PBE0-D4//rev-vdW-DF2 predicts that solid Zr(C15H39N4Si3)(Me) (C15H39N4Si3 has SMILES C[Si](C)(C)[N-]CCN(CC[N-][Si](C)(C)C)CC[N-][Si](C)(C)C) (crystal type: molecular, space group: Pbca, formula units per cell: 8) (remark: the same calculation in rev-vdW-DF2 missed its lab check on differences between like compounds) has a vibrationless sublimation energy Δ_subE at 0 K of 104.3 kJ/mol, an enthalpy of sublimation at 298 K, estimated as the static sublimation energy minus 2RT of 99.3 kJ/mol and a DFT-D4 dispersion term in the electronic sublimation energy of 124.6 kJ/mol.
r²SCAN-D4//rev-vdW-DF2 predicts that solid Fe(C11H16O2)(CO)3 (C11H16O2 has SMILES CC(C)(C)C(=O)OC1=CC=CCC1) (molecular crystal, space group P21/c, 4 formula units per primitive cell) (remark: the same calculation in rev-vdW-DF2 missed its lab check on differences between like compounds) has a vibrationless sublimation energy Δ_subE at 0 K of 102.3 kJ/mol, an enthalpy of sublimation at 298 K, estimated as the static sublimation energy minus 2RT of 97.4 kJ/mol and a DFT-D4 dispersion term in the electronic sublimation energy of 62.5 kJ/mol.
PBE0-D4//rev-vdW-DF2 gives solid Ti(C12H28N2Si2)2 (C12H28N2Si2 has SMILES C[Si](C)(C)[N-]C1CCCCC1[N-][Si](C)(C)C) (molecular crystal, sp. gr. P31, primitive cell with 3 formula units, hypothetical packing borrowed from the Zr analogue) (remark: the same calculation in rev-vdW-DF2 missed its lab check on differences between like compounds) a vibrationless sublimation energy Δ_subE at 0 K of 122.1 kJ/mol, an enthalpy of sublimation at 298 K, estimated as the static sublimation energy minus 2RT of 117.2 kJ/mol and a DFT-D4 dispersion term in the electronic sublimation energy of 147.5 kJ/mol.
rev-vdW-DF2 gives solid Cr(thd)3 (molecular lattice, sp. gr. C2/c, primitive-cell Z = 4, hypothetical packing borrowed from the Sc congener, ordered version of a disordered structure) (remark: this method missed its lab check on differences between like compounds; this functional's sublimation energies depend on the pseudopotentials) a vibrationless sublimation energy Δ_subE at 0 K of 150.3 kJ/mol, an enthalpy of sublimation at 298 K, estimated as the static sublimation energy minus 2RT of 145.4 kJ/mol, a static sublimation energy without molecular relaxation of 163.7 kJ/mol and a negative of the monomer deformation energy in the crystal (−E_def) of -13.4 kJ/mol.
PBE0-D4//rev-vdW-DF2 predicts that solid Fe(C10H14O2)(CO)3 (C10H14O2 has SMILES CCCC(=O)OC1=CC=CCC1) (molecular crystal in the P21/c structure, primitive cell of 4 formula units) (remark: the same calculation in rev-vdW-DF2 missed its lab check on differences between like compounds) has a vibrationless sublimation energy Δ_subE at 0 K of 92.6 kJ/mol, a heat of sublimation at 298 K of 87.3 kJ/mol and a DFT-D4 dispersion term in the electronic sublimation energy of 102.7 kJ/mol.
PBE0-D4//rev-vdW-DF2 predicts that solid Co(C9H18N)4 (C9H18N has SMILES CC(C)(C)C(=[N-])C(C)(C)C) (molecular crystal, space group P-1, 2 formula units per primitive cell) (remark: the same calculation in rev-vdW-DF2 missed its lab check on differences between like compounds; the functionals differ unusually, so an electronic state is unsure) has a vibrationless sublimation energy Δ_subE at 0 K of 121.8 kJ/mol, an enthalpy of sublimation at 298 K, estimated as the static sublimation energy minus 2RT of 116.8 kJ/mol and a DFT-D4 dispersion term in the electronic sublimation energy of 163.7 kJ/mol.
r²SCAN-D4//rev-vdW-DF2 gives the sublimation 1/2 Ti2(C7H17N2O)2(OiPr)6(s) → TiC16H38N2O4(g) (C7H17N2O has SMILES CN(C)CC([O-])CN(C)C) (molecular crystal, space group C2/c, 4 formula units per primitive cell, hypothetical packing copied from the Zr analogue, an ordered model of a disordered crystal) (remark: the same calculation in rev-vdW-DF2 missed its lab check on differences between like compounds; the molecule's bonding changes as it leaves the crystal) a vibrationless sublimation energy Δ_subE at 0 K of 92.6 kJ/mol and an enthalpy of sublimation at 298 K, estimated as the static sublimation energy minus 2RT of 87.7 kJ/mol.
r²SCAN+rVV10//rev-vdW-DF2 gives solid Ti(C9H27Si4)(NMe2)3 (C9H27Si4 has SMILES C[Si](C)(C)[Si-]([Si](C)(C)C)[Si](C)(C)C) (molecular crystal, space group R3c, 2 formula units per primitive cell, hypothetical packing copied from the Hf analogue) (remark: the same calculation in rev-vdW-DF2 missed its lab check on differences between like compounds) a vibrationless sublimation energy Δ_subE at 0 K of 138.6 kJ/mol and a heat of sublimation at 298 K of 135.2 kJ/mol.